Simulation summary

Within r2SCAN on HSE06 geometries, a defect pair of boron on the gallium site and a missing gallium atom (B_Ga–v_Ga) in GaN (charge -2, spin 1/2, about C1 symmetry, nucleus: Ga with 4 N at 1.93 to 1.99 Å, 4.36 Å from the atom with the most spin) is found to have a quadrupole coupling eQVzz/h of ⁶⁹Ga of 7.42 MHz and a net spin on the atom (in its Voronoi cell) of 0.012 electrons.